DFT results

amorphous HfO2 with 6.7 OH per nm², reaction RuCp2 → Ru(C5H5)* + C5H5* (RuCp2 = bis(cyclopentadienyl)ruthenium), 1.19 nm² cell, gas at 10 Pa | transition-state theory on HSE06-D3(BJ)//r2SCAN+rVV10 (remark: r2SCAN+rVV10 missed its lab check on sticking probabilities; a higher saddle may lie on the way; a lower path may exist; crowded by its periodic images; one patch of a glass that a learned potential made; the saddle covers only part of the step; the saddle may be that of another motion; with estimated vibrations) | base-10 logarithm of the unimolecular rate constant from the adsorbed state in s⁻¹ at 250 °C -14.7
OH-covered Cu2O(100) (5.6 bridging OH per nm²), a model for native Cu oxide, reaction Ru(EtCp)(NC4H4) → C11H12NRu* + H* (by C-H scission; Ru(EtCp)(NC4H4) = (ethylcyclopentadienyl)(pyrrolyl)ruthenium), supercell area 1.43 nm², p_gas = 10 Pa | transition-state theory on rev-vdW-DF2//r2SCAN+rVV10 (remark: this method missed its lab check on sticking probabilities; with estimated vibrations) | base-10 logarithm of the unimolecular rate constant from the adsorbed state in s⁻¹ at 250 °C -1.1
amorphous Al2O3 with 7.2 OH per nm², reaction MoCl5 → MoCl4* + Cl* at a full inhibitor layer of dichlorodimethylsilane (bound by SiMe2Cl2 + H* → SiC2H6Cl* + HCl; 3.6 per nm²), 1.11 nm² cell, gas at 10 Pa | transition-state theory on rev-vdW-DF2//r2SCAN+rVV10 (remark: not checked against measurements; a surface atom is drawn up, over an unknown barrier; an inhibitor lifts off the surface, over an unknown barrier; from a constrained structure, not a true saddle; includes a rearrangement of the surface; one patch of a glass that a learned potential made; other bonds change too; the slab has a lower form; the top may be a constrained point on the way into the layer; with estimated vibrations) | base-10 logarithm of the unimolecular rate constant from the adsorbed state in s⁻¹ at 400 °C -14.5
bare Ru(0001), reaction [C2H2N3]H* + HfCp(NMe2)3 → [C2H2N3]Hf(C5H5)(NMe2)2* + HNMe2 (HfCp(NMe2)3 = (cyclopentadienyl)tris(dimethylamido)hafnium) at a full inhibitor layer of 1,2,4-triazole (bound by triazole → C2H3N3*; 3.8 per nm²), 1.57 nm² cell, gas at 10 Pa | transition-state theory on rev-vdW-DF2//r2SCAN+rVV10 (remark: not checked against measurements; with estimated vibrations) | base-10 logarithm of the unimolecular rate constant from the adsorbed state in s⁻¹ at 250 °C -6.0
beta-Si3N4 (0001) with 6.0 OH and 6.0 NH groups per nm², reaction N-H* + Mo(C6H6)2 → N-Mo(C6H6)(C6H6·H)*, supercell area 1.50 nm², p_gas = 10 Pa | transition-state theory on optB88-vdW//r2SCAN+rVV10 (remark: r2SCAN+rVV10 missed its lab check on sticking probabilities; a higher saddle may lie on the way; a lower path may exist; from a constrained structure, not a true saddle; its electronic state is in doubt; the path was followed in a higher electronic state; the saddle may be that of another motion; the slab has a lower form; with estimated vibrations) | base-10 logarithm of the unimolecular rate constant from the adsorbed state in s⁻¹ at 250 °C -13.8
pristine Cu(111), reaction Hf(OtBu)4 → Hf(OtBu)3* + OtBu* (Hf(OtBu)4 = tetrakis(tert-butoxo)hafnium) at a full inhibitor layer of pyridine (bound by pyridine → C5H4N* + ½ H2; 4.7 per nm²), supercell area 1.48 nm², p_gas = 10 Pa | transition-state theory on optB88-vdW//r2SCAN+rVV10 (remark: not checked against measurements; a surface atom is drawn up, over an unknown barrier; from a constrained structure, not a true saddle; with estimated vibrations) | base-10 logarithm of the unimolecular rate constant from the adsorbed state in s⁻¹ at 250 °C -24.5
amorphous SiO2 with 4.1 OH per nm², reaction Ru(dmbd)(CO)3 → Ru(dmbd)(CO)2* + CO (Ru(dmbd)(CO)3 = tricarbonyl(2,3-dimethylbutadiene)ruthenium) at a full inhibitor layer of trimethoxy(propyl)silane (bound by Si(nPr)(OMe)3 + H* → SiC5H13O2* + CH4O; 2.8 per nm²), 1.45 nm² cell, gas at 10 Pa | transition-state theory on rev-vdW-DF2//r2SCAN+rVV10 (remark: not checked against measurements; from a constrained structure, not a true saddle; one patch of a glass that a learned potential made; the slab has a lower form; with estimated vibrations) | base-10 logarithm of the unimolecular rate constant from the adsorbed state in s⁻¹ at 250 °C -38.9
AlN(0001) fully covered by NH2 and NH3 in a 3:1 ratio, one per top Al site, reaction N-H* + Ru(tmm)(CO)3 → N-Ru(CO)3(tmm·H)* (with one of the surface's NH2 pulled off it and onto the Ru in the product's settled form, so that the unit has no bond to the surface; Ru(tmm)(CO)3 = tricarbonyl(trimethylenemethane)ruthenium), supercell area 1.00 nm², p_gas = 10 Pa | transition-state theory on HSE06-D3(BJ)//r2SCAN+rVV10 (remark: r2SCAN+rVV10 missed its lab check on sticking probabilities; a lower path may exist; other bonds change too; the polar slab has an unscreened field; with estimated vibrations) | base-10 logarithm of the unimolecular rate constant from the adsorbed state in s⁻¹ at 250 °C -12.0
pristine W(110), reaction [C6H4N3]H* + HfCl4 → [C6H4N3]HfCl3* + HCl at a full inhibitor layer of benzotriazole (bound by benzotriazole → C6H5N3*; 2.0 per nm²), supercell area 1.48 nm², p_gas = 10 Pa | transition-state theory on optB88-vdW//r2SCAN+rVV10 (remark: not checked against measurements; an unconfirmed saddle; with estimated vibrations) | base-10 logarithm of the unimolecular rate constant from the adsorbed state in s⁻¹ at 250 °C -2.2
non-crystalline TiO2 with 4.1 surface OH groups per square nanometer, reaction O-[C3H9Si]* + Ti(NMe2)4 → O-Ti(NMe2)3* + [C3H9Si]NMe2 (Ti(NMe2)4 = tetrakis(dimethylamido)titanium) at a full inhibitor layer of (dimethylamino)trimethylsilane (bound by SiMe3(NMe2) + H* → SiC3H9* + C2H7N; 3.4 per nm²), less one molecule per cell,, supercell area 1.46 nm², p_gas = 10 Pa | transition-state theory on HSE06-D3(BJ)//r2SCAN+rVV10 (remark: not checked against measurements; one patch of a glass that a learned potential made; with estimated vibrations) | base-10 logarithm of the unimolecular rate constant from the adsorbed state in s⁻¹ at 250 °C -11.8
clean TiN(100), reaction Ru(C6H6)(chd) → Ru(chd)* + C6H6* (Ru(C6H6)(chd) = (benzene)(1,3-cyclohexadiene)ruthenium) at a full inhibitor layer of butanethiol (bound by BuSH → C4H9S* + ½ H2; 5.6 per nm²), supercell area 1.78 nm², p_gas = 10 Pa | transition-state theory on optB88-vdW//r2SCAN+rVV10 (remark: not checked against measurements; from a constrained structure, not a true saddle; its electronic state is in doubt; the inhibitors move aside, over an unknown barrier; the reference layer relaxed to a lower form; with estimated vibrations) | base-10 logarithm of the unimolecular rate constant from the adsorbed state in s⁻¹ at 250 °C -48.9
non-crystalline Ta2O5 with 4.7 surface OH groups per square nanometer, reaction Ru(PhEt)(Et-chd) → Ru(PhEt)* + Et-chd (Ru(PhEt)(Et-chd) = (1-ethyl-1,4-cyclohexadiene)(ethylbenzene)ruthenium), supercell area 1.27 nm², p_gas = 10 Pa | transition-state theory on optB88-vdW//r2SCAN+rVV10 (remark: r2SCAN+rVV10 missed its lab check on sticking probabilities; a lower path may exist; a structure isn't fully relaxed; one patch of a glass that a learned potential made; the saddle may be that of another motion; the slab has a lower form; with estimated vibrations) | base-10 logarithm of the unimolecular rate constant from the adsorbed state in s⁻¹ at 250 °C -13.7
hydroxylated monoclinic ZrO2(-111), with 4.5 bridging OH per nm², carrying the product of Mo(CO)6 → Mo(CO)5* + CO, reaction Mo(CO)5* + H2 → Mo(CO)4(H2)* + CO, supercell area 1.33 nm², p_gas = 10 Pa | transition-state theory on ωB97M-V//r2SCAN+rVV10 (remark: not checked against measurements; the ligand could probably leave far faster unaided) | base-10 logarithm of the unimolecular rate constant from the adsorbed state in s⁻¹ at 250 °C 4.2
pristine Mo(110), reaction Ru(tmm)(CO)3 → C7H5O3Ru* + H* (by C-H scission; Ru(tmm)(CO)3 = tricarbonyl(trimethylenemethane)ruthenium) at a full inhibitor layer of butylphosphonic acid (bound by BuPO3H2 → PC4H10O3* + ½ H2; 5.9 per nm²), supercell area 1.54 nm², p_gas = 10 Pa | transition-state theory on optB88-vdW//r2SCAN+rVV10 (remark: not checked against measurements; from a constrained structure, not a true saddle; with estimated vibrations) | base-10 logarithm of the unimolecular rate constant from the adsorbed state in s⁻¹ at 250 °C -87.8
H/Si0.5Ge0.5(100)-(2×1) (two H per dimer, one on each atom), reaction Si-H* + SiMe3(NMe2) → Si-SiMe3* + HNMe2 (SiMe3(NMe2) = (dimethylamino)trimethylsilane), supercell area 1.22 nm², p_gas = 10 Pa | transition-state theory on HSE06-D3(BJ)//r2SCAN+rVV10 (remark: r2SCAN+rVV10 missed its lab check on sticking probabilities; one random arrangement of the alloy; with estimated vibrations) | base-10 logarithm of the unimolecular rate constant from the adsorbed state in s⁻¹ at 250 °C -1.3
pristine Pt(111), reaction Hf(NMe2)4 → Hf(NMe2)3* + NMe2* (Hf(NMe2)4 = tetrakis(dimethylamido)hafnium) at a full inhibitor layer of acetylacetone (enol) (bound by Hacac → C5H7O2* + ½ H2; 2.4 per nm²), supercell area 1.67 nm², p_gas = 10 Pa | transition-state theory on optB88-vdW//r2SCAN+rVV10 (remark: not checked against measurements; from a constrained structure, not a true saddle; other bonds change too; the inhibitors move aside, over an unknown barrier; with estimated vibrations) | base-10 logarithm of the unimolecular rate constant from the adsorbed state in s⁻¹ at 250 °C -4.3